Task: estimate the revPBE+D3(BJ) result for a sheet of SnGeSSe3 (Cm) (4 layers) (remark: doubtful).
Answer: E_vac − E_CBM 5.70 eV

Task: estimate the PBE result for Pb3Se2Te(110) surface (I4/mmm) (6.2 Å film).
Answer: E_vac − E_CBM 3.30 eV